Computed values

compound & symmetry & system & method & logarithmic average phonon frequency ω_log [meV] & λ⟨ω²⟩ (r2SCAN, with any SOC correction) [meV²] \\
\hline
Sr2Mg16In & Cm & spin-orbit: if heavy & DFT (r2SCAN) & 16.3 & 106 \\